{"formula": "glassy SiO2", "case": "one N2 molecule", "xc": "rev-vdW-DF2 on r²SCAN+rVV10 geometries", "remark": "not checked against measurements; a learned potential made the glass", "median of E_TS − E_gas for permeation over 5 cells (TS: highest point of the easiest path through the glass, gas: free-gas reference state) [eV]": 0.91, "5-cell median of the bottleneck energy on the easiest diffusion path through the glass, relative to the most stable site [eV]": 1.14}
{"formula": "single Ir adatom atop a coherently strained Cu monolayer on Ir(111)", "xc": "r²SCAN+rVV10", "remark": "the added element's arrangement is assumed", "minimum adatom–Cu distance at the TS of the lowest-barrier hop [Å]": 2.33, "saddle-point height over the outermost atom of the clean surface, lowest-energy hopping path [Å]": 1.60, "Bader charge at the saddle point for the most favorable hop [e]": -0.39, "size of the adatom's Hirshfeld spin moment at the activated state of the easiest hop [μ_B]": 1.51}
{"formula": "atomic O adsorbed on bare CoSi2(111), ending in a Si-Co-Si trilayer", "case": "coverage 0.91 per nm²", "xc": "r²SCAN+rVV10", "remark": "a bond of the surface opens", "d_min(O_ads-Si_surf) [Å]": 1.71}
{"formula": "rearranged NH2- and NH-terminated amorphous Si3N4 surface at an adsorbed HF coverage of 5.2 nm⁻²", "case": "in-plane supercell area: 1.16 nm2", "xc": "r²SCAN+rVV10", "remark": "a rebuilt layer, which a real surface needn't reach; one patch of a glass that a learned potential made", "mean Bader charge before modification of surface N bonded to 1 H of the added atoms [e]": -2.39, "final-state mean Bader charge of surface nitrogen bonded to 1 added H [e]": -2.01, "mean N–Si back-bond length before modification, for back bonds that stay intact, surface N bonded to 1 of the added H [Å]": 1.750, "mean bond distance from surface N carrying 1 added H to its back-bonded Si neighbors, intact bonds, after modification [Å]": 1.715}
{"formula": "amorphous mixed oxide of indium, gallium and zinc in the atomic proportions 2:1:2", "case": "Ga atom (bonded to 4 O; to 5 O without the defect; 2.97 Å from the defect) at interstitial H (charge -1; as H on metal; nearest metals Zn at 1.8 Å, In at 1.8 Å, Zn at 3.0 Å, Ga at 3.0 Å and In at 3.0 Å)", "xc": "LAK on r²SCAN geometries", "remark": "such values missed their lab check; a learned potential made the glass; usually not the lowest form at this charge; includes a lasting rearrangement of the glass", "⁷¹Ga quadrupole coupling C_Q (eQV_zz/h) [MHz]": -15.5}
{"formula": "amorphous indium zinc oxide with an atomic In:Zn ratio of 5:1", "case": "O atom (bonded to 5 In; to 4 In without the defect; 3.05 Å from the defect) at an O vacancy (charge +2; the missing O was bonded to 3 In and 1 Zn; nearest metals Zn at 2.5 Å, In at 2.6 Å, In at 2.7 Å, In at 2.7 Å and In at 3.0 Å)", "xc": "r2SCAN", "remark": "such values missed their lab check; a learned potential made the glass", "nuclear quadrupole coupling constant C_Q of ¹⁷O [MHz]": 2.29, "electric field gradient asymmetry parameter": 0.75}
{"formula": "two-atom system of uncharged H and Cu in free space", "case": "lowest state found, impact parameter b = 0, vs. E_cm", "xc": "scalar-relativistic r²SCAN", "remark": "not checked against measurements", "minimum approach distance at an energy of 1 eV [Å]": 0.971, "minimum approach distance at an energy of 3 eV [Å]": 0.905, "minimum approach distance at an energy of 10 eV [Å]": 0.769, "minimum approach distance at an energy of 30 eV [Å]": 0.600, "minimum approach distance at an energy of 100 eV [Å]": 0.4184, "minimum approach distance at an energy of 300 eV [Å]": 0.2813}
{"formula": "clean C54 TiSi2(001) versus amorphous SiO2 with 4.1 OH groups per nm²", "case": "initial uptake of tricarbonyl(trimethylenemethane)ruthenium after the inhibitor butanethiol (100 Pa; a full layer wherever it stays), precursor gas at 10 Pa", "xc": "transition-state theory on optB88-vdW//r²SCAN+rVV10 (no better than guessing on published processes)", "remark": "r2SCAN+rVV10 missed its lab check on sticking probabilities; first steps on ideal surfaces, not a film's selectivity; one patch of a glass that a learned potential made; the limits are for a further step that takes 1 s or no time; the reference surface relaxed to a lower form; the slab has a lower form; this approach missed its lab check on selectivity; uptake on TiSi2(001) is rough", "lower-bound log₁₀ uptake-rate ratio, TiSi2(001)/SiO2, at 250 °C": -29.9, "lower-bound log₁₀ uptake-rate ratio, TiSi2(001)/SiO2, at 350 °C": -25.1, "upper limit of lg(R_TiSi2(001)/R_SiO2) at T = 250 °C": -27.6, "upper limit of lg(R_TiSi2(001)/R_SiO2) at T = 350 °C": -21.2}